First-principles data

DFT (PBEsol) run on NiO, nanosheet, in the unit cell of SnO finished: spin polarization around the Fermi energy = -30.68 %